DFT results

compound & space group & method & wavelength of the dip in R(λ) [nm] & reflectance R(λ_dip) [%] \\
\hline
Li4Si2H & Cmmm & r²SCAN & 700 & 24 \\
rhombohedral Al1 Au4 Sr1 Zn2 & R-3m & r²SCAN & 570 & 65 \\
tetragonal Mn5 V4 W1 & P4/mmm & r²SCAN & 480 & 47 \\
monoclinic As1 Br4 Ra4 & C2/m & r²SCAN+rVV10 & 740 & 6 \\
hexagonal Co3 Ga1 Mo2 & P6_3/mmc & r²SCAN & 430 & 55 \\
orthorhombic Ga2 In2 Pd3 & Immm & r²SCAN & 420 & 46 \\
Sr2Pd3In6 & P-62m & r²SCAN & 410 & 43 \\
tetragonal Ag1 Al4 Au3 Y2 & P-4m2 & r²SCAN & 390 & 39 \\
monoclinic Rh2 Sb4 Sr3 & C2/m & r²SCAN+rVV10 & 420 & 37 \\
cubic Cd1 Co1 Tb4 & F-43m & r²SCAN & 620 & 52 \\
monoclinic Pd1 Sb2 Sr2 & C2/m & r²SCAN+rVV10 & 520 & 37 \\
LaRhSi & P4/nmm & r²SCAN & 560 & 44 \\
orthorhombic Sr1 Zn3 & Pmmn & r²SCAN & 410 & 43 \\
Chevrel phase LuMo6S8 & - & r²SCAN & 460 & 39 \\
Ca4Ag3Si & R-3m & r²SCAN & 480 & 38 \\
tetragonal Al2 Au1 Pt2 & P4/mbm & r²SCAN & 730 & 50 \\
Ba2Ag2Al3 & C2/m & r²SCAN & 440 & 38 \\
rhombohedral Cu1 In1 Pd2 Sc4 & R-3m & r²SCAN & 440 & 32 \\
monoclinic Ge2 Pt1 Sr2 & C2/m & r²SCAN & 720 & 41 \\
hexagonal Al1 Lu1 Ni1 & P-62m & r²SCAN & 670 & 48 \\
tetragonal Mg2 Pd5 Y1 & I4/mmm & r²SCAN & 580 & 48 \\
YNb2Ga4 & I4/mmm & r²SCAN & 660 & 46 \\
hexagonal Ga2 In3 Ni1 Y3 & P-62m & r²SCAN & 540 & 46 \\
rhombohedral Cs2 I6 In1 Sb1 & R-3 & r²SCAN+rVV10 & 500 & 10 \\